Calculated properties

With LAK on r²SCAN geometries, we obtain for an O atom (bonded to 2 In, 1 Ga and 1 Zn at 1.89 to 2.36 Å) in amorphous InGaZnO4 (defect-free, quenched sample 6) (remark: such values missed their lab check; a learned potential made the glass) a ¹⁷O QCC (C_Q) of 3.09 MHz.